Computed values

[DFT-PBE] Pb3 S2 Se1 (space group P2/m), P replacing Se (P_Se), substitution level 1/4: theoretical E_LUMO − E_HOMO = 0.000 eV